First-principles data

Crystal	Symmetry	Functional	Result
RbLiTlSe$_{2}$	C2/m, No. 12	r²SCAN+rVV10	n(Rb 4p) per atom summed over filled states 6.0; normalized first moment of the occupied Rb 4p projected density of states about E$_{F}$ -11.94 eV; n(Tl 6s) per atom summed over filled states 1.5; normalized first moment of the occupied Tl 6s projected density of states about E$_{F}$ -5.95 eV; n(Tl 6p) per atom summed over filled states 1.5; n(Se 4p) per atom summed over filled states 4.9
Ni$_{3}$GaB	P6$_{3}$/mmc, No. 194	DFT-r2SCAN	n(B 2p) per atom summed over filled states 2.7; normalized first moment of the occupied B 2p projected density of states about E$_{F}$ -5.20 eV